## bond-breaking attack by aqueous HF, with H3O⁺ present, on the Ge–O bond of the Ge-silicate model cluster GeF3–OSi(OH)3, 3 additional explicit solvent waters, etchant standard state 1 mol/L, etchant pieces together from the start, second alternative route, associative
ωB97M-V/C-PCM//B3LYP-D4 results
remark: this method missed its lab check; rough, as a constrained structure stands in for a saddle
maximum Gibbs energy rise from the reactants or any minimum to a later transition state at 25 °C: 38.8 kJ mol⁻¹

## fourth intermediate in the aqueous cleavage of the Si-O bond of Si(NH2)2(OH)-OSiH3 (a cluster model of silicon oxynitride) by two HF, 3 further explicit waters, etchant at 1 mol/L, its parts already together, associative path; at this point: adduct
B3LYP-D4/C-PCM results
interatomic distance r(Si-O) for the bond to the departing group: 1.906 Å
new-bond length d(Si–F): 1.706 Å
entering group–reaction centre–leaving group bond angle: 84 °

## amorphous ternary oxide containing indium and zinc in a mole ratio of 5 to 1, O atom (bonded to 3 In at 2.07 to 2.10 Å), pristine, quenched model 6
r²SCAN with semicore states results
remark: such values missed their lab check; a learned potential made the glass
C_Q(¹⁷O): 4.76 MHz

## Ta4N5 (space group I4/m, No. 87), zinc-for-tantalum substitution, chemical potentials bounded by the elemental phases or spontaneous vacancy formation, competing compounds not considered
r2SCAN meta-GGA results
remark: not checked against measurements
solution energy of Zn under Ta-rich conditions, relative to bulk Zn: 2.59 eV
solution energy of Zn under N-rich conditions, relative to bulk Zn: 0.63 eV

## m-ZrO2(-111) surface without adsorbates, band of the Hf-O stretch of O bonded to Hf and two Zr (mixed with the skeletal bend at Zr bonded to seven O; one mode per cell) at the reacting site after the step HfCl4 → HfCl3* + Cl*, 1.3 nm² supercell
DFT (PBEsol) results
remark: not checked against measurements; the product may have lower forms
IR intensity per cell with the field normal to the surface: 100 km/mol

## freestanding (0001)-oriented film of wurtzite GaN (P63mc, 7 cation layers thick), p(2×2), +P face capped with 3 OH⁻ and −P face with 3 H⁺, 1 Al on Ga sites per 35 Å², dopants in the top cation layer of the −P face
r²SCAN on r²SCAN+rVV10 geometries results
remark: the same calculation in r2SCAN+rVV10 missed its lab check
segregation energy E_seg relative to the slab centre (negative = favourable): -0.009 eV per Al

## hafnon (HfSiO4), defect pair of a missing hafnium atom and a phosphorus-for-silicon substitution, -3 charge state, C_2v configuration
HSE06 at r²SCAN's lattice results
⟨d(P–O)⟩ over 2 O neighbors of the defect P: 1.497 Å

## adsorbed Zr monomer at a type-B step (triangular microfacet) on Ti(0001)
DFT (PBEsol) results
remark: the same calculation in r2SCAN+rVV10 missed its lab check on metal adatoms
E_ads(step foot) relative to the gas-phase atom (negative = exothermic): -6.975 eV

## AlI3(ad) → AlI2(ad) + I(ad) on Al/Co-terminated CoAl(110) precovered with CH2CHCH2 at 3.3 × 10¹⁴ cm⁻², 0.91 nm² surface supercell
RPBE//rev-vdW-DF2 results
remark: the barrier may be too high, as the path starts above the reactants' lowest state; the saddle has no imaginary mode on a rigid slab; the reactant is unbound in this method, so this means little
activation energy from the adsorbed reactant: 1.47 eV

## Si-C bond oxidation of SiF3-CH2SiH3 (cluster model for SiC or SiCO) by aqueous H2O2/F⁻, nonconcerted oxidation, 3 additional explicit H₂O, 1 M preformed etchant complex
LC-ωPBE-D3(BJ)/SMD//B3LYP-D4 results
remark: this method missed its lab check; the change with temperature is unreliable
log₁₀(k_TST/s⁻¹) per bond (80 °C, [preassociated etchant] = 1 M): -8.1

## gas-phase ligand-exchange reaction TaF5 + Ga(CH3)3 → Ta(CH3)F4 + Ga(CH3)2F
collision-limit rate theory on ωB97M-V//ωB97X-D3(BJ) results
remark: not checked against measurements; no saddle was found, and the real rate may be far lower
log10 of an upper limit on the rate constant (cm³ molecule⁻¹ s⁻¹) at 100 °C in the high-pressure limit: -13.3
log10 of an upper limit on the rate constant (cm³ molecule⁻¹ s⁻¹) at 200 °C in the high-pressure limit: -12.2
log10 of an upper limit on the rate constant (cm³ molecule⁻¹ s⁻¹) at 300 °C in the high-pressure limit: -11.5
log10 of an upper limit on the rate constant (cm³ molecule⁻¹ s⁻¹) at 400 °C in the high-pressure limit: -11.0

## α-cristobalite SiO2(101) with 4.9 single silanols per nm², reaction La-O-H* + TiCl4 → La-O-TiCl3* + HCl (next cycle's ligand exchange; following O-H* + LaCp3 → O-La(C5H5)2* + CpH and then O-La(C5H5)2* + H2O → O-La(C5H5)(OH)* + CpH and then O-La(C5H5)(OH)* + H2O → O-La(OH)2* + CpH; the grafted La is bonded to two O and two OH of the surface), 1.63 nm² cell
transition-state theory on RPBE//r²SCAN+rVV10 results
remark: r2SCAN+rVV10 missed its lab check on barriers; a lower path may exist; the starting surface has a lower form
decadic logarithm of the unimolecular rate constant (s⁻¹) for reaction of the adsorbed complex at 100 °C: 7.5
decadic logarithm of the unimolecular rate constant (s⁻¹) for reaction of the adsorbed complex at 200 °C: 8.7
decadic logarithm of the unimolecular rate constant (s⁻¹) for reaction of the adsorbed complex at 300 °C: 9.5
decadic logarithm of the unimolecular rate constant (s⁻¹) for reaction of the adsorbed complex at 400 °C: 10.0

## gaseous HfF2Cl, name: chlorodifluorohafnium
binary-encounter-Bethe (BEB) theory on G0W0 levels//ωB97X-D3(BJ) results
remark: not checked against measurements
kiz (Maxwellian, Te = 2 eV): 3.1e-16 m³/s
kiz (Maxwellian, Te = 3 eV): 2.1e-15 m³/s
kiz (Maxwellian, Te = 5 eV): 1.3e-14 m³/s
kiz (Maxwellian, Te = 10 eV): 6.5e-14 m³/s

## interstitial H in amorphous Sn-Zn oxide (Sn:Zn = 1:2), mean over samples, Fermi level at the conduction band minimum, against ½H2
DD-PBE0 results
remark: a learned potential made the glass; the activation energy is too high, to judge by measurements on In-Ga-Zn oxides
E_f + Em (lowest formation energy, long-range migration barrier), q = +1: 0.54 eV

## hexagonal La2O3 (space group P-3m1), C on O's site, net spin 0 μB at charge +4 and 1 μB at charge +3, in a metastable form at charge +3
DD-r²SCAN results
remark: it has rearranged away from the named sites; one charge is never the lowest (negative U); the host also self-traps holes; such values missed their lab check
vertical luminescence energy for valence-band hole capture, initial defect charge +3: 2.11 eV
E_abs for hole photoemission to the valence band from q = +4 (vertical): 4.98 eV

## (0001) surface of β-Si3N4 covered with NH2 (6.0 nm⁻²) and NH (6.0 nm⁻²), reaction N-H* + AlMeCl2 → N-AlCl2* + CH4 (first ligand exchange), 1.50 nm² surface cell
HSE06-D3(BJ)//r²SCAN+rVV10 results
remark: r2SCAN+rVV10 missed its lab check on barriers
activation energy from the adsorbed state: 1.67 eV
saddle-point energy relative to the reactant asymptote: -0.54 eV
transition-state energy relative to the adsorbed products: 1.04 eV

## cubic GaP, defect pair of a missing gallium atom and a silicon-for-gallium substitution, charge -1, spin 1/2, about C1 symmetry, nucleus: P with 4 Ga at 2.36 to 2.38 Å, 3.84 Å from the atom with the most spin, the lower in isotropic coupling's size of 2 such
HSE06 hybrid DFT results
remark: the isotropic part lacks core polarization
eigenvalue of A(³¹P) closest to zero: 21.7 MHz
median-magnitude eigenvalue of A(³¹P): 22.5 MHz
largest-magnitude eigenvalue of A(³¹P): 71.9 MHz

## zinc-blende CdTe, defect pair of a missing tellurium atom and an indium-for-cadmium substitution, charge +1, atom: In with 3 Te at 3.11 Å, part of the defect
r2SCAN meta-GGA results
ground-state partial charge on indium from Bader analysis: 0.43 e

## Mg substituting for In near the a-HfO2/a-In3GaZn2O8 interface, layer: amorphous In3GaZn2O8, distance from interface 2: 1.1 Å, bonded atoms: 6 O
HSE06 hybrid DFT results
remark: one site in one model; a metastable level; not converged with the cell's size; this method missed its lab check
(0/-1) charge transition level above the VBM of amorphous In3GaZn2O8: 1.01 eV
depth of the (0/-1) defect level below the conduction band edge of amorphous In3GaZn2O8: 1.25 eV
(0/-1) charge transition level above the VBM of amorphous HfO2: 1.02 eV
depth of the (0/-1) defect level below the conduction band edge of amorphous HfO2: 4.54 eV

## bromellite (BeO), fluorine-for-oxygen substitution, overall spin moment 1 μB when the defect charge is -2, 0 μB when it is -3, metastable arrangement when it is -2
HSE06 hybrid DFT results
remark: it has rearranged away from the named sites; one charge is never the lowest (negative U); one vibration describes it poorly; such barriers missed their lab check, and real ones can be far lower
electron capture barrier Eb (classical, CCD, initial charge state q = -2): 0.16 eV
Eb (Marcus), electron capture, q = -2: 0.08 eV

## a-InGaZnO (In:Ga:Zn = 3:1:1), Ga atom (with a share of the trapped electrons; neighbours O at 1.90, 1.99, 2.02 and 2.04 Å; nearest metal In at 2.85 Å; 1.82 Å from the defect) at an O vacancy (charge 0; the missing O was bonded to 1 In and 2 Ga; nearest metals In at 1.4 Å, Ga at 1.8 Å, Ga at 2.3 Å, In at 3.5 Å and In at 3.5 Å)
r2SCAN meta-GGA results
remark: such values missed their lab check; a learned potential made the glass; it may ionize in a larger cell
quadrupole interaction constant C_Q of the ⁷¹Ga nucleus: 14.7 MHz
EFG tensor asymmetry: 0.67

## wurtzite AlN, defect pair of a sulfur-for-nitrogen substitution and a carbon-for-nitrogen substitution, charge +1, spin 1/2, about Cs symmetry, nucleus: N with 4 Al at 1.87 to 1.90 Å, 3.07 Å from the atom with the most spin, mean of 2 alike
r²SCAN on HSE06 geometries results
remark: in a test radical the isotropic part was over 25% off the all-electron value
isotropic part of the nitrogen-14 hyperfine tensor: 6.12 MHz
nitrogen-14 anisotropic hyperfine parameter (A∥ − a)/2: 2.49 MHz

## SiH3N(CH3)2/Si-terminated NbSi2(10-12) with an Br precoverage of 6.5 nm⁻², 1.53 nm² surface supercell
RPBE//rev-vdW-DF2 results
remark: the same calculation in rev-vdW-DF2 missed its lab check on clean surfaces; the surface itself rearranges
adsorption energy E_ads (negative = bound): 0.16 eV

## H-terminated Ge(111) (one H per surface Ge atom), etch step (*Ge)SiH3 + HF(g) + H2O(g) → *GeH + H2O(g) + SiH3F(g) (HF breaking the last Si-Ge back bond, with H2O as the proton's relay), 1.25 nm² supercell
HSE06-D3(BJ)//r²SCAN+rVV10 with a CCSD(T) cluster correction results
remark: r2SCAN+rVV10 missed its lab check on barriers
activation energy from the adsorbed state: 1.20 eV
saddle-point energy relative to the separated-reactant asymptote: 0.61 eV
transition-state energy relative to the adsorbed products: 1.84 eV

## tetragonal SrTiO3 (space group I4/mcm), Os on Ti's site, net spin 3 μB at charge +1 and 2 μB at charge 0
DD-r²SCAN results
remark: depends on the cell's size; may include a distortion of the host itself; such values missed their lab check
photon energy of vertical emission on electron capture at charge +1, if radiative: 0.11 eV
vertical photoionization energy for electron emission from charge state 0: 1.78 eV
vertical luminescence energy for valence-band hole capture, initial defect charge 0: 1.97 eV
E_abs for hole photoemission to the valence band from q = +1 (vertical): 3.64 eV

## a single Nb adatom at a close-packed step of V(110)
transition-state theory on PBEsol results
remark: the same calculation in r2SCAN+rVV10 missed its lab check on barriers
step-down hop rate per path at 25 °C: 1.5e-11 s⁻¹
step-down hop rate per path at 100 °C: 6.8e-07 s⁻¹
step-down hop rate per path at 250 °C: 0.14 s⁻¹
step-down hop rate per path at 400 °C: 130 s⁻¹

## cubic SrTiO3 (Pm-3m) with F on 2.08% of the O sites (1.0×10²¹ cm⁻³), periodic array of neutral dopants, at the undoped r2SCAN lattice, no spin-orbit coupling
LAK on r²SCAN geometries results
remark: not checked against measurements; forms that distort the whole host were lower
root-mean-square matrix element for electron scattering by dopants, multiplied by the cell volume, at wavevector transfer 0.80 Å⁻¹ and 0.09 eV from the band edge: 3 eV Å³

## adsorbate-free amorphous InGaZnO4, etch step *GaF + HF(g) → *GaF-F + H (on 1 O), where F is shared with In (HF splitting its H-F bond; once the site has reacted with 1 HF), at a site with one Ga that starts bonded to O at 1.87, O at 1.89, O at 1.90, O at 1.94 and F at 2.20 Å, 1.16 nm² cell
r²SCAN+rVV10 results
remark: one patch of a glass that a learned potential made; the reference surface relaxed to a lower form
computed band gap of the thin slab before the reaction step, including surface states: 1.93 eV

## single O vacancy in the near-interface region of an amorphous SiO2/(010)-oriented β-Ga2O3 structure, layer: amorphous SiO2, distance from interface 1: 3.1 Å, bonded atoms: 2 Si
HSE06 hybrid DFT results
remark: one site in one model; a metastable level; a nearby site is lower; a lower state of another sort isn't counted; this method missed its lab check
defect transition energy (+2/+1) measured upward from the top of the β-Ga2O3 valence band: 3.10 eV
transition level below conduction band of β-Ga2O3 (+2/+1): 1.09 eV
(+2/+1) charge transition level above the VBM of amorphous SiO2: 3.51 eV
depth of the (+2/+1) defect level below the conduction band edge of amorphous SiO2: 3.97 eV
defect transition energy (+1/0) measured upward from the top of the β-Ga2O3 valence band: 1.13 eV
transition level below conduction band of β-Ga2O3 (+1/0): 3.06 eV

## Hf2Si2O5N2 with an amorphous structure, reaction Si-N + HBr → Si-Br + H-N of one molecule with one Si-N bond, at one Si–N bond (1.69 Å) chosen for its low-lying transition state, where the attacked Si has 3 O and 1 N neighbors and the leaving N has 1 Si and 3 Hf, at 95°, 97° and 138° to the bond
PBE0-D3(BJ) on r²SCAN+rVV10 geometries results
remark: the same calculation in r2SCAN+rVV10 missed its lab check on reaction energies; a learned potential made the glass; the search is unsure in glasses with a metal; the molecule splits at another bond first; the attacked bond doesn't fully break
reaction energy ΔE referenced to the isolated molecule and the bare glass, negative if favorable: -0.06 eV

## O vacancy decorated with 2 H atoms near the amorphous Hf0.5Zr0.5O2/amorphous SiO2 interface, 1.2 Å into the a-Hf0.5Zr0.5O2 from interface 1
TASK results
remark: one site in one model; a metastable level in HSE06; the passivant doesn't stay bonded at the defect; its depth differs with its charge; the same calculation in HSE06 missed its lab check
(+3/+2) charge transition level above the VBM of amorphous Hf0.5Zr0.5O2: 0.24 eV

## the aqueous cleavage of the Si-N bond of Si(NHSiH3)(NH2)2-NH2 (a cluster model of silicon nitride) by water (helped by NH3), 3 further explicit waters, etchant at 1 mol/L, associative path
LC-ωPBE-D3(BJ)/SMD//B3LYP-D4 results
remark: this method missed its lab check
free energy of the pre-reaction complex with respect to the isolated reactants at 25 °C: 11.6 kJ mol⁻¹
relative Gibbs energy of TS1 (Si-O bond forming and H transfer, 25 °C, separated reactants taken as zero): 64.5 kJ mol⁻¹
G_rel of the 1st intermediate (adduct, T = 25 °C, referenced to separated reactants): 65.1 kJ mol⁻¹
Gibbs free energy of the second transition state (H transfer) relative to the separated reactants at 25 °C: 62.5 kJ mol⁻¹
relative free energy at 25 °C of the adduct formed as the second intermediate, with the sum of the isolated reactants set to zero: 6.5 kJ mol⁻¹
relative Gibbs energy of intermediate 3 (adduct, 25 °C, separated reactants = 0): 1.3 kJ mol⁻¹